Computed values

formula; space group; case; theory; remark; surface energy [J/m²]
zinc blende mercury selenide(110); F-43m, No. 216; 8.9 Å thick film; PET-MAD-S 1.6 (machine-learned potential); -; 0.20
monoclinic tantalum rhenium silicide (TaReSi4); C2/m, No. 12; (110) slab, 9.0 Å thick film; vdW-DF2; doubtful: it includes the strain energy of another functional's geometry; 1.28
GeSnO4; Cmmm; (010) surface, 6.6 Å film; PBEsol; -; 0.95
monoclinic magnesium zinc oxide (MgZnO2); C2/m, No. 12; (010) slab, 6.0 Å thick film; rigid-ion Morse (force field); -; 1.96
trigonal cadmium zinc oxide (CdZnO2); P3m1, No. 156; (11-20) slab, 6.8 Å thick film; PBEsol; -; 0.76
trigonal tantalum molybdenum nitride (TaMoN2); P-3m1, No. 164; (10-10) slab, 9.9 Å thick film; LDA; -; 2.50
tetragonal tungsten disilicide(101); -; 12.0 Å thick film; MACE-MPA-0 (machine-learned potential); -; 2.24
chalcopyrite lithium gallium telluride(110); -; 4.5 Å thick film; PBE; -; 0.24